transition state for C diffusion into Al/Ru-terminated RuAl(110), between the most favorable site in the first 2.15 Å below the surface and the most favorable one 2.15–4.3 Å down, 1.3 C atoms/nm² | rev-vdW-DF2 | C vib. freq. (fixed host, lower of 2 modes ⊥ to path) 435 cm-1 | C vibrational frequency (higher of two transverse modes, frozen lattice) 924 cm-1
additional C atom in a-Ta4N, one cell, lowest-energy site, Ta neighbor distances 2.14, 2.16, 2.21, 2.24, 2.27, 2.30 Å | DFT-r2SCAN (remark: a learned potential made the glass) | lowest of the three local vibrational mode (LVM) frequencies of C in the frozen host 437 cm-1 | frequency of the second-lowest of the three carbon vibrational modes with the host held fixed 607 cm-1 | wavenumber of the highest of three localised carbon modes in a rigid host 689 cm-1